rhombohedral ordered Cd$_{0.2}$Zn$_{0.8}$Se$_{0.8}$Te$_{0.2}$ in R3m, +0.8% biaxial strain in the (11-20) plane
functional: DFT (PBEsol)
energy relative to the unstrained structure: 0.957 meV/atom
mean in-plane stress (negative in compression): 0.808 GPa

tetragonal ordered Sn$_{0.5}$Ge$_{0.5}$O$_2$ in I$\bar{4}$m2, +1% biaxial strain in the (001) plane
functional: SCAN+rVV10
energy relative to the unstrained structure: 1.521 meV/atom
mean in-plane stress (negative in compression): 2.687 GPa

Ba6SrCa2Zn3 in Cmm2, +1.5% biaxial strain in the (001) plane
functional: DFT (PBEsol)
remark: doubtful
energy relative to the unstrained structure: 1.771 meV/atom

delta-Al$_3$Ni$_2$, +2.25% shear strain between [0001] and [11-20]
functional: MACE-MPA-0 (machine-learned potential)
energy relative to the unstrained structure: 1.926 meV/atom
τ: 1.975 GPa

rhombohedral ordered Ga$_{0.5}$Al$_{0.5}$P in R3m, +1.5% biaxial strain in the (0001) plane, other dimensions held
functional: r2SCAN+D3(BJ)
energy relative to the unstrained structure: 6.238 meV/atom
mean in-plane stress (negative in compression): 3.268 GPa

tetragonal ordered Ga$_{0.2}$Al$_{0.8}$P in I$\bar{4}$, -0.8% biaxial strain in the (001) plane
functional: BEEF-vdW
energy relative to the unstrained structure: 1.144 meV/atom
mean in-plane stress (negative in compression): -1.078 GPa

GaAl2N3 in P-3m1, -1% uniaxial strain along [11-20]
functional: DFT (PBEsol)
energy relative to the unstrained structure: 1.467 meV/atom
uniaxial normal stress (compression negative): -5.095 GPa

Ba2LaTaO6 in C2/m, -3% biaxial strain in the (001) plane, other dimensions held
functional: PET-OMAD-S (machine-learned potential)
energy relative to the unstrained structure: 23.34 meV/atom
mean in-plane stress (negative in compression): -8.259 GPa

spinel CdIn2O4 in Fd-3m, -1% biaxial strain in the (110) plane
functional: DFT (PBEsol)
energy relative to the unstrained structure: 1.823 meV/atom
mean in-plane stress (negative in compression): -2.103 GPa

ScTaO4 in I-4m2, -1.5% uniaxial strain along [001]
functional: OFR2
energy relative to the unstrained structure: 1.354 meV/atom
uniaxial normal stress (compression negative): -1.982 GPa

rhombohedral ZnS (zinc monosulfide) in R3m, +1.5% biaxial strain in the (0001) plane
functional: Stillinger-Weber (force field)
energy relative to the unstrained structure: 2.545 meV/atom
mean in-plane stress (negative in compression): 1.374 GPa

Ag5Sn in C2, -3% biaxial strain in the (100) plane, other dimensions held
functional: PET-MAD-S 1.6 (machine-learned potential)
energy relative to the unstrained structure: 20.94 meV/atom
mean in-plane stress (negative in compression): -6.654 GPa

orthorhombic BaAl$_2$O$_4$ (barium aluminum oxide) in Ama2, +2% biaxial strain in the (001) plane
functional: rigid-ion Morse (force field)
energy relative to the unstrained structure: 5.983 meV/atom
mean in-plane stress (negative in compression): 3.252 GPa

rhombohedral MgTe (magnesium telluride) in R$\bar{3}$m, -2% uniaxial strain along [11-20]
functional: rev-vdW-DF2
energy relative to the unstrained structure: 1.434 meV/atom
uniaxial normal stress (compression negative): -0.695 GPa

monoclinic Pb$_2$Ti$_3$O$_8$ in C2/m, +1.5% biaxial strain in the (010) plane
functional: DFT (PBEsol)
energy relative to the unstrained structure: 2.788 meV/atom
mean in-plane stress (negative in compression): 2.129 GPa

tetragonal AuGaSe$_2$ in P4$_2$/m, +1% biaxial strain in the (110) plane
functional: DFT (r2SCAN)
energy relative to the unstrained structure: 0.647 meV/atom
mean in-plane stress (negative in compression): 0.334 GPa